First-principles data

[r²SCAN+rVV10] a-SiO2 surface at a coverage of 4.1 Si-CH3 nm⁻², etch step (*O)2Si(CH3)2 + HCl(g) → (*O)2SiCl(CH3) + CH4(g) (HCl replacing CH3), at the Si that starts bonded to O at 1.64, O at 1.65, C at 1.84 and C at 1.85 Å, whose 1.84 Å bond breaks, 1.45 nm² cell (remark: not checked against measurements; one patch of a glass that a learned potential made; one site of one small amorphous model): adsorption energy ΔE_ads of the unreacted species (more negative = more strongly bound) = -0.32 eV
[HSE06-D3(BJ)//r²SCAN+rVV10] Si0.5Ge0.5(100)-(2×1) surface, each dimer atom capped by one H, etch step (*Ge)(*GeH)(*Si)SiH + HF(g) → (*Ge)(*Si)SiHF + *GeH2 (HF breaking the Si-Ge dimer bond), at a site where one Si atom starts bonded to H at 1.49, Si at 2.36, Ge at 2.40, Ge at 2.45 Å, 1.22 nm² cell (remark: not checked against measurements; one random arrangement of the alloy): adsorption energy E_ads prior to reaction, with negative values for exothermic adsorption = -0.19 eV, ΔE from the separated reactants to the product = -1.03 eV
[r²SCAN+rVV10] F-terminated Si(100)-(2×1), one F per dimer atom, etch step (*Si)2(*SiF)Si• + IF5(g) → (*Si)2(*SiF)SiF + IF4(g) (the dangling bond taking F from IF5), 1.18 nm² cell (remark: not checked against measurements): adsorption energy E_ads prior to reaction, with negative values for exothermic adsorption = -0.57 eV, reaction energy from the separated reactants to the separated products = -1.67 eV, ΔE from separated reactants to adsorbed products, prior to desorption = -2.07 eV, energy change on desorption of the gaseous product = 0.40 eV